First-principles data

A C atom (in C4H10AlO; bonded to H, O and 2 C) of the adsorbed product of the step N-H* + AlMe2(OiPr) → N-AlMe(OiPr)* + CH4 on α-cristobalite SiO2(101) with 4.9 NH2 per nm² (coverage 0.61 per nm²) was studied in r2SCAN ΔSCF on r2SCAN+rVV10 geometries (remark: its lab check passed, but had no case like this; one of several forms of this termination; the surface is metastable, as it has a lower form; the product may have lower forms), where its core-level C 1s binding energy (from the vacuum level of the adsorbate-free surface, calibrated to one measured line) equals 290.40 eV.